trigonal ZnBaOSe (P3m1) by r2SCAN -> E_g (r2SCAN, no SOC) 2.43 eV
triclinic Al4Ga7Zn (P-1) by r2SCAN -> orbital-resolved DOS at E_F for Zn 3d (eV⁻¹ per Zn atom) 0.013, orbital-resolved DOS at E_F for Ga 4s (eV⁻¹ per Ga atom) 0.12, orbital-resolved DOS at E_F for Ga 4p (eV⁻¹ per Ga atom) 0.25, orbital-resolved DOS at E_F for Al 3p (eV⁻¹ per Al atom) 0.23
cubic TlRbFr2Cl6 (Fm-3m) by r2SCAN+rVV10 -> formation energy -1.80 eV atom⁻¹
ZrPd8Zn2 (C2/m) by r2SCAN -> avg. Im ε_inter for λ from 800 to 2500 nm 44
triclinic V5WP6O24 (P1) by r2SCAN+U -> n(O 2p) per atom summed over filled states 5.0, O 2p-band center vs. VBM (occupied states) -5.35 eV
hexagonal CeLaH2Se2 (P-6m2) by r2SCAN shifted to the HSE06 gap -> refractive index n (λ → ∞) 2.44, ion-clamped dielectric constant 5.93, refractive index at 589 nm 2.54, static electronic birefringence 0.025, birefringence at a wavelength of 589 nm 0.043, direct optical absorption onset E_onset at 1 μm⁻¹ 2.79 eV
triclinic SnMn2NiO6 (P1) by r2SCAN+U -> hole effective mass m_h* at 11° from the b* axis 1.1 m_0, hole effective mass at 13 degrees from the crystallographic c direction 2.9 m_0, hole effective mass at 22° from the normal to the bc plane 4.3 m_0
orthorhombic BiAu10Ba (Pmmm) by r2SCAN -> B_0 106 GPa